{"formula": "near-interface Ga dangling bond with three N back-bonds at SiO2/GaN(1-100)", "case": "0.7 Å into the GaN from interface 2, total charge 0, reaction: Ga• + HF → Ga-F + H", "xc": "LC-ωPBE", "remark": "one path at one site in one model; an end point may not be fully relaxed; more than one step, with one saddle converged; not checked against measurements", "forward barrier [eV]": 1.79, "reverse barrier [eV]": 1.15}
{"formula": "threefold-coordinated Si atom bonded to two Si and one O, close to the Al2O3/Si(001) interface", "case": "0.6 Å into the Si from interface 2, the lower (001) face of Si against Al2O3, total charge 0, reaction: Si-H + H′2 → Si-H′ + HH′", "xc": "r²SCAN+rVV10", "remark": "one path at one site in one model; the same calculation in HSE06 missed its lab check", "forward barrier [eV]": 1.96, "reverse barrier [eV]": 1.97, "reaction energy (final less initial state) [eV]": -0.01}
{"formula": "ordinary Hf–O bond in the vicinity of the interface of amorphous HfO2 on amorphous SiO2", "case": "0.9 Å into the amorphous HfO2 from interface 2, total charge 0, reaction: Hf-O + H2 → Hf-H + H-O", "xc": "HISS", "remark": "one path at one site in one model; the bonds that change differ from those named; not checked against measurements", "forward barrier [eV]": 1.42, "reverse barrier [eV]": 0.57, "reaction energy (final less initial state) [eV]": 0.84}
{"formula": "SiO2 on Si0.5Ge0.5(001) strained to Si", "case": "Si dangling bond (backed by two Si and one Ge, a centre of the Pb family) near the interface, 0.9 Å into the Si0.5Ge0.5 from interface 1, total charge 0, reaction: Si-H → H in one of that atom's back bonds", "xc": "hybrid DFT (HSE06)", "remark": "one path at one site in one model; this method missed its lab check", "forward barrier [eV]": 1.75, "reverse barrier [eV]": 0.10, "reaction energy (final less initial state) [eV]": 1.65}